Within PBEsol on rescaled r2SCAN geometries, the bound vacancy–chlorine pair in W (space group #229) (vacancy creation plus Cl insertion from a Cl2 gas reservoir, Cl–W coordination number 9) (remark: not checked against measurements) is found to have an energy of solution ΔE_sol (ZPE not included) of 3.82 eV and an energy of dissolution (r2SCAN ZPVE included) of 3.84 eV.